With r2SCAN+U, we obtain for AlCrV2O6 [R3] a m$_{e}$* (∥ ab) of 7.0 m_0 and a conduction-band effective mass along c of 2.2 m_0. Calculations on orthorhombic K$_{5}$NaO$_{2}$Br$_{2}$ [Amm2, orthorhombic] with r2SCAN+rVV10 yield an a-axis electron effective mass of 0.39 m_0, a conduction-band effective mass along c of 0.40 m_0 and an electron effective mass along the b axis of 0.40 m_0.